DFT results

tetragonal GeSi2 (space group I41/amd, tetragonal) by PET-OMat-S (machine-learned potential) → E_f 0.02 eV atom⁻¹
monoclinic Co2Pd2Si3Ge (space group Pm, monoclinic) by DFT (r2SCAN) (remark: doubtful: it includes the strain energy of another functional's geometry) → E_f -0.35 eV atom⁻¹
ScBiSe2Te, two-dimensional structure by PET-OMAD-S+D3(BJ) (machine-learned potential) → E_f -0.82 eV atom⁻¹
orthorhombic AlGaNAs (space group Pmm2, orthorhombic) by DFT-PBEsol → E_f -0.38 eV atom⁻¹
orthorhombic ZrSi2CGe2 (space group Imm2, orthorhombic) by DFT-PBE → E_f 0.12 eV atom⁻¹
tetragonal niobium dioxide fluoride (space group P4/mmm, tetragonal) by SevenNet-l3i5 (machine-learned potential) → E_f -2.62 eV atom⁻¹
GaSe, sheet by MACE-MPA-0 (machine-learned potential) (remark: doubtful: it includes the strain energy of another functional's geometry) → E_f -0.61 eV atom⁻¹
monoclinic TaNbAsP (space group Cm, monoclinic), 1/1 SL by SevenNet-0 (machine-learned potential) → E_f -0.74 eV atom⁻¹
tetragonal NiAuMg2 (space group P4/mmm, tetragonal) by DFT-PBEsol (remark: doubtful: it includes the strain energy of another functional's geometry) → E_f -0.33 eV atom⁻¹
ScAu3 (space group P63/mmc) by rev-vdW-DF2 (remark: doubtful: it includes the strain energy of another functional's geometry) → E_f -0.62 eV atom⁻¹
Pt3PdSi4 (space group Pm) by AM05 (remark: doubtful: it includes the strain energy of another functional's geometry) → E_f -0.69 eV atom⁻¹
lead diiodide, two-dimensional structure by SCAN (remark: doubtful: it includes the strain energy of another functional's geometry) → E_f -0.82 eV atom⁻¹